{"formula": "Rb₂O", "sg": "R3̄m", "xc": "HSE06", "computed widest DOS gap near the Fermi level EF [eV]": 1.232, "computed E_gap (HOMO-LUMO) [eV]": 1.232}
{"formula": "Cd₅ZnSe₆", "sg": "P3m1", "case": "neutral Se self-interstitial (Seᵢ), 36-atom supercell", "xc": "DD-r2SCANH", "computed widest DOS gap near the Fermi level EF [eV]": 1.462, "computed E_gap (HOMO-LUMO) [eV]": 1.462}
{"formula": "BiIn₃Se₆", "sg": "P2₁/m", "case": "substitutional Hf impurity at the Bi site (Hf_Bi), 1 out of 4", "xc": "r2SCAN+D3(BJ)", "computed widest DOS gap near the Fermi level EF [eV]": 1.179, "computed E_gap (HOMO-LUMO) [eV]": 0.000}
{"formula": "Sr₂NbN₃", "sg": "C2/c", "case": "substitutional Hf impurity at the Nb site (Hf_Nb), 1 out of 4", "xc": "SCAN+rVV10", "computed widest DOS gap near the Fermi level EF [eV]": 2.118, "computed E_gap (HOMO-LUMO) [eV]": 0.421}
{"formula": "In₄Ga₄Se₇Te", "sg": "P1", "xc": "HSE06+D3(BJ)", "computed widest DOS gap near the Fermi level EF [eV]": 1.206, "computed E_gap (HOMO-LUMO) [eV]": 1.206}
{"formula": "In5Ga3P4As4", "sg": "R3m", "case": "neutral P vacancy (site 1 of 4), 48-atom cell", "xc": "HISS", "computed widest DOS gap near the Fermi level EF [eV]": 0.367, "computed E_gap (HOMO-LUMO) [eV]": 0.000, "maximum local spin moment [μB]": 0.100}
{"formula": "Pb7S5SeTe", "sg": "Cm", "xc": "SCAN0", "computed widest DOS gap near the Fermi level EF [eV]": 1.565, "computed E_gap (HOMO-LUMO) [eV]": 1.565}
{"formula": "Ba₄Au₂AsP", "sg": "P2/m", "xc": "HSE03", "computed widest DOS gap near the Fermi level EF [eV]": 1.054, "computed E_gap (HOMO-LUMO) [eV]": 1.054}
{"formula": "Ba3La4O9", "sg": "R3", "case": "P substituting for O (site 3 of 3), 1 in 18", "xc": "HISS", "remark": "doubtful", "computed widest DOS gap near the Fermi level EF [eV]": 1.629}
{"formula": "MgSnF₆", "sg": "R3̄", "case": "substitutional Sb impurity at the Sn site (Sb_Sn), 1 out of 4", "xc": "HSE06", "computed widest DOS gap near the Fermi level EF [eV]": 4.460, "computed E_gap (HOMO-LUMO) [eV]": 1.494, "cell spin magnetic moment [μB]": 1}
{"formula": "Pb₅S₂Te₃", "sg": "C2/m", "xc": "PBE0-1/3", "computed widest DOS gap near the Fermi level EF [eV]": 1.906, "computed E_gap (HOMO-LUMO) [eV]": 1.906}
{"formula": "Pb₄SSeTe₂", "sg": "R3̄m", "case": "neutral Pb vacancy (V_Pb) (next to 3 Se and 3 Te), 32-atom supercell", "xc": "optB88-vdW", "computed widest DOS gap near the Fermi level EF [eV]": 0.610, "computed E_gap (HOMO-LUMO) [eV]": 0.000}